Computed values

Compound  System  Method  Remark  Energy relative to AbBcBbA BcCaCcB stacking [meV per unit cell]  d_int (distance between the layers' facing atomic planes) [Å]
parallel bilayer of MoSi2N4 midway between AbBcBbA BcCaCcB and AbBcBbA CaAbAaC stacking  registry given bottom first, anions in caps  rev-vdW-DF2  not checked against measurements; sensitive to the choice of valence shells  11.37  3.078